First-principles data

Formula  Symmetry  Case  Method  Remark  Result
infinite-layer SrCuO2  P4/mmm, No. 123  Y-on-Sr substitution, 1 in 8  HSE12s  -  density of electronic states g(E) within roughly 0.4 eV on either side of the Fermi level 0.131 states/eV per atom
Cd3Hg2Se2Te3 (010)  Cm, No. 8  9.0 Å film  r2SCAN  -  calculated Eg^dir 1.353 eV
ZnCd2HgTe4  P-42m, No. 111  -  MACE-MPA-0 (machine-learned potential)  -  E_form -0.41 eV/atom
K2NiCl4  I4/mmm  (100) surface, 11.8 Å film  r²SCAN+rVV10  -  maximum local spin moment 1.675 μ_B
HfZr2PtAu2Al3  Amm2, No. 38  -  SevenNet-0 (machine-learned potential)  -  bulk elastic modulus 131 GPa
V2CS2  R-3m, No. 166  As-on-S substitution, 1 in 14  rVV10  -  substitutional energy 1.28 eV
L21 TiCo2Al  -  Cu-on-Ti substitution, 25% Cu  PBEsol+SOC  -  density of electronic states g(E) within roughly 0.4 eV on either side of the Fermi level 0.695 states/eV per atom; net magnetic moment of the simulation cell (spin only) 0.002 μ_B; maximum local spin moment 0.000 μ_B
MgCdSSe (11-20)  P3m1, No. 156  4.2 Å film  LDA  doubtful: it includes the strain energy of another functional's geometry  surface energy per unit area 0.52 J/m²
CdSn3Se4  R-3m, No. 166  neutral Cu at an interstitial site, 32-atom cell, from the pure elements  LDA  doubtful: it includes the strain energy of another functional's geometry  energy of formation 0.99 eV
TiV2MoSi2  Pm, No. 6  -  PBEsol+DMFT  -  largest paramagnetic-state d-shell local moment at long times 0.301 μ_B; largest unscreened (instantaneous) d-shell local moment 1.888 μ_B; effective mass enhancement 1.218
CsRbCd2Sb2  P4mm, No. 99  Si-on-Sb substitution (site 1 of 2), 1 in 8  TM  doubtful: it includes the strain energy of another functional's geometry  substitutional energy 1.60 eV
Ti4MoNi  P4/mmm  neutral Mo vacancy, 24-atom cell  N12  -  density of electronic states g(E) within roughly 0.4 eV on either side of the Fermi level 1.369 states/eV per atom
Ag2GaAl4  R-3m  (11-20) surface, 4.5 Å film  PBEsol  -  density of electronic states g(E) within roughly 0.2 eV on either side of the Fermi level 0.359 states/eV per atom
Sc5AsSe5 (100)  C2/m, No. 12  11.4 Å film  r2SCAN  -  density of electronic states g(E) within roughly 0.2 eV on either side of the Fermi level 0.534 states/eV per atom
Ta2O5  Cmcm, No. 63  neutral vacant Ta site, 42-atom cell  PBEsol  doubtful: the cell isn't fully relaxed  net magnetic moment of the simulation cell (spin only) 1 μ_B; maximum local spin moment 0.458 μ_B
LiLuSe2  R-3m, No. 166  -  PBEsol  -  calculated E_gap 1.43 eV